First-principles data

OH-terminated amorphous HfO2 (6.7 OH nm⁻²), reaction [C6H6N]* + Hf(NO3)4 → NO3* + [C6H6N]Hf(NO3)3 at a full inhibitor layer of aniline (bound by aniline + OH* → C6H6N* + H2O; 4.2 per nm²), less one molecule per cell,, A = 1.19 nm² per cell
functional: r2SCAN+rVV10
remark: not checked against measurements; from a constrained structure, not a true saddle; one patch of a glass that a learned potential made
ETS relative to the separated reactants: 0.04 eV
activation energy from the adsorbed state: 0.86 eV

W (110), bare, reaction C4H11O3Si* + H2 → Si(nBu)(OH)3 + H* at a full inhibitor layer of butyltrihydroxysilane (bound by Si(nBu)(OH)3 → SiC4H11O3* + ½ H2; 5.4 per nm²), A = 1.48 nm² per cell
functional: optB88-vdW//r2SCAN+rVV10
remark: r2SCAN+rVV10 missed its lab check on layers' densities and losses; a higher saddle may lie on the way
ETS relative to the separated reactants: 1.58 eV
largest step barrier relative to a minimum on the path: 1.54 eV

clean TiN(100) surface, reaction [C8H18O3P]* + Mo(CO)6 → [C8H18O3P]Mo(CO)5* + CO at a full inhibitor layer of octylphosphonic acid (bound by OctPO3H2 → PC8H18O3* + ½ H2; 5.0 per nm²), A = 1.78 nm² per cell
functional: r2SCAN+rVV10
remark: not checked against measurements; from a constrained structure, not a true saddle
ETS relative to the separated reactants: 3.27 eV
activation energy from the adsorbed state: 3.82 eV

Ru (0001), bare, reaction Cu(dmap)2 → C10H23CuN2O2* + H* (by C-H scission; Cu(dmap)2 = bis(1-dimethylamino-2-propoxo)copper), A = 1.57 nm² per cell
functional: r2SCAN+rVV10
remark: this method missed its lab check on barriers; other bonds change too
ETS relative to the separated reactants: -3.79 eV

Rh (111), bare, reaction MoO2Cl2 → MoO2Cl* + Cl* at a full inhibitor layer of (dimethylamino)trimethylsilane (bound by SiMe3(NMe2) → SiC5H14N* + ½ H2; 2.0 per nm²), A = 0.99 nm² per cell
functional: rev-vdW-DF2//r2SCAN+rVV10
remark: not checked against measurements; its electronic state is in doubt; r2SCAN+rVV10's magnetism here may be an artefact
ETS relative to the separated reactants: -0.59 eV
activation energy from the adsorbed state: 1.07 eV
energy of the adsorbed products relative to the separated reactants: -2.27 eV

OH-terminated amorphous SiO2 (4.1 OH nm⁻²), reaction O-H* + Hf(NMe2)4 → O-Hf(NMe2)3* + HNMe2 (Hf(NMe2)4 = tetrakis(dimethylamido)hafnium) at a full inhibitor layer of octylphosphonic acid (bound by OctPO3H2 + OH* → PC8H18O3* + H2O; 4.1 per nm²), less one molecule per cell,, A = 1.45 nm² per cell
functional: r2SCAN+rVV10
remark: not checked against measurements; an unconfirmed saddle; one patch of a glass that a learned potential made; the reference layer relaxed to a lower form; the slab has a lower form
ETS relative to the separated reactants: 0.33 eV
activation energy from the adsorbed state: 1.18 eV

Cu (111), bare, reaction Co(iPr-amd)2 → C16H33CoN4* + H* (by C-H scission; Co(iPr-amd)2 = bis(N,N'-diisopropylacetamidinato)cobalt), A = 1.48 nm² per cell
functional: rev-vdW-DF2//r2SCAN+rVV10
remark: r2SCAN+rVV10 missed its lab check on barriers
ETS relative to the separated reactants: -0.68 eV

bare Mo(110), reaction MoF6 → MoF4* + F* + F* at a full inhibitor layer of ethanol (bound by EtOH → C2H5O* + ½ H2; 5.9 per nm²), less one molecule per cell,, 1.54 nm² cell
functional: optB88-vdW//r2SCAN+rVV10
remark: not checked against measurements; the inhibitors move aside, over an unknown barrier; the reference layer relaxed to a lower form
ETS relative to the separated reactants: -2.54 eV
activation energy from the adsorbed state: 0.89 eV
energy of the adsorbed products relative to the separated reactants: -3.49 eV

amorphous MoO3 with 4.1 OH per nm² (a model of molybdenum's native oxide), reaction [C4H9O3P]H* + Ru(EtCp)2 → [C4H9O3P]Ru(EtCp)* + EtCpH (Ru(EtCp)2 = bis(ethylcyclopentadienyl)ruthenium) at a full inhibitor layer of butylphosphonic acid (bound by BuPO3H2 + OH* → PC4H10O3* + H2O; 3.4 per nm²), 1.46 nm² cell
functional: HSE06-D3(BJ)//r2SCAN+rVV10
remark: not checked against measurements; its electronic state is in doubt; may be too low, as electrons probably enter the slab's coarsely sampled conduction band; one patch of a glass that a learned potential made
ETS relative to the separated reactants: 2.06 eV
activation energy from the adsorbed state: 2.68 eV
reaction energy to the fully separated products, referenced to the separated reactants: 2.60 eV

OH-terminated amorphous Al2O3 (7.2 OH nm⁻²), reaction [C6H5N]H* + InCp → [C6H5N]In* + CpH (InCp = (cyclopentadienyl)indium) at a full inhibitor layer of aniline (bound by aniline + OH* → C6H6N* + H2O; 4.5 per nm²), less one molecule per cell,, A = 1.11 nm² per cell
functional: ωB97M-V//r2SCAN+rVV10
remark: not checked against measurements; one patch of a glass that a learned potential made; the slab has a lower form
ETS relative to the separated reactants: 1.02 eV
activation energy from the adsorbed state: 1.52 eV
energy of the adsorbed products relative to the separated reactants: 0.24 eV
reaction energy to the fully separated products, referenced to the separated reactants: 0.87 eV

amorphous Ta2O5 with an OH density of 4.7 nm⁻² and an adsorbed O-Ru(dmpd)* left by O-H* + Ru(dmpd)2 with loss of Hdmpd, reaction Ru(dmpd)* + H2 → RuH(dmpd)* + H* (with that H on an atom that held the fragment), A = 1.27 nm² per cell
functional: rev-vdW-DF2//r2SCAN+rVV10
remark: not checked against measurements; a lower path may exist; an unconfirmed saddle; one patch of a glass that a learned potential made; the precursor's own reaction is doubtful; the slab has a lower form
ETS relative to the separated reactants: 0.74 eV

Si0.5Ge0.5(100) with OH on each dimer's Si and H on its Ge, on alternate sides of the row, reaction Ge-H* + MoCl5 → Ge-MoCl4* + HCl at a full inhibitor layer of (dimethylamino)trimethylsilane (bound by SiMe3(NMe2) + H* → SiC3H9* + C2H7N; 3.3 per nm²), less one molecule per cell,, A = 1.22 nm² per cell
functional: rev-vdW-DF2//r2SCAN+rVV10
remark: not checked against measurements; an electron may have moved between the precursor and the surface; from a constrained structure, not a true saddle; one random arrangement of the alloy
ETS relative to the separated reactants: 0.83 eV
activation energy from the adsorbed state: 1.83 eV
ΔETS = ETS(with inhibitor) − ETS(without inhibitor), best site on each surface: 1.44 eV

OH-terminated amorphous TiO2 (4.1 OH nm⁻²), reaction O-H* + TiCl4 → O-TiCl3* + HCl at a full inhibitor layer of acetylacetone (enol) (bound by Hacac + OH* → C5H7O2* + H2O; 2.0 per nm²), less one molecule per cell,, A = 1.46 nm² per cell
functional: HSE06-D3(BJ)//r2SCAN+rVV10
remark: not checked against measurements; one patch of a glass that a learned potential made
ETS relative to the separated reactants: -0.63 eV
activation energy from the adsorbed state: 0.58 eV
ΔETS = ETS(with inhibitor) − ETS(without inhibitor), best site on each surface: 0.66 eV
energy of the adsorbed products relative to the separated reactants: -1.13 eV
reaction energy to the fully separated products, referenced to the separated reactants: -0.73 eV

bare Co(0001), reaction Ru(tmm)(CO)3 → Ru(tmm)(CO)3* (between the inhibitors; Ru(tmm)(CO)3 = tricarbonyl(trimethylenemethane)ruthenium) at a full inhibitor layer of trimethoxy(propyl)silane (bound by Si(nPr)(OMe)3 → SiC6H15O3* + ½ H2; 1.4 per nm²), 1.47 nm² cell
functional: rev-vdW-DF2//r2SCAN+rVV10
remark: not checked against measurements; the top may be a constrained point on the way into the layer
ETS relative to the separated reactants: 0.32 eV
activation energy from the adsorbed state: 0.77 eV

a-Si3N4 with 4.3 NH2/nm² and 4.3 NH/nm², reaction [C9H21NO3Si]H* + Ru(EtCp)2 → [C9H21NO3Si]Ru(EtCp)* + EtCpH (Ru(EtCp)2 = bis(ethylcyclopentadienyl)ruthenium) at a full inhibitor layer of (3-aminopropyl)triethoxysilane (bound by APTES → SiC9H22NO3* + H*; 1.7 per nm²), A = 1.16 nm² per cell
functional: r2SCAN+rVV10
remark: not checked against measurements; a spectator ligand has slipped on or left its metal; an unconfirmed saddle; its edge-sharing tetrahedra may be unusually reactive; one patch of a glass that a learned potential made; the reference layer relaxed to a lower form; the slab has a lower form
ETS relative to the separated reactants: 2.85 eV
activation energy from the adsorbed state: 3.77 eV